Calculated properties

crystal  symmetry  system  theory  result
SiGe  Imm2  -  DFT (PBEsol)  lattice parameter a 3.922 Å; lattice parameter b 3.924 Å; cell parameter along the c axis 27.62 Å; mass density 3.934 g/cm3; average distance from each atom to its closest neighbor 2.391 Å; shortest Ge nearest-neighbour distance 2.395 Å
YSc2AlN4  C2/m  -2% biaxial strain in the (100) plane  DFT (PBE)  lattice parameter a 10.71 Å; lattice parameter b 3.135 Å; cell parameter along the c axis 5.479 Å; mass density 4.787 g/cm3; average distance from each atom to its closest neighbor 2.185 Å; shortest Y nearest-neighbour distance 2.311 Å
Ir₂Ni₂SiGe₃  Pm, no. 6  4 GPa  DFT (PBEsol)  lattice parameter a 5.398 Å; lattice parameter b 3.428 Å; cell parameter along the c axis 5.912 Å; mass density 11.35 g/cm3; average distance from each atom to its closest neighbor 2.358 Å; shortest Ge nearest-neighbour distance 2.349 Å
Hf₄ZrC₂N₃  Imm2, no. 44  -  DFT (PBE)  lattice parameter a 3.252 Å; lattice parameter b 4.588 Å; cell parameter along the c axis 16.25 Å; mass density 11.94 g/cm3; average distance from each atom to its closest neighbor 2.272 Å; shortest N nearest-neighbour distance 2.254 Å